{"compound": "amorphous InGaZnO_x (In/Ga/Zn molar ratio 4/2/3)", "system": "hydroxyl's O at interstitial H (charge +1)", "method": "r²SCAN with a full core hole", "remark": "such values missed their lab check; a learned potential made the glass; some sites aren't minima in HSE06; some sites include a lasting rearrangement of the glass", "site-to-site variation in the centroid shift of the oxygen K-edge absorption spectrum (1σ, 24 sites) [eV]": 0.22, "shift in the centre of gravity of the O K-edge absorption with respect to the same atom in the absence of the defect, mean across the 6 sites with 2 In and 1 Zn bonded neighbours [eV]": 0.99, "mean O K-edge center-of-mass shift with respect to the defect-free structure at the same site, 4 sites bonded to 3 In [eV]": 0.91}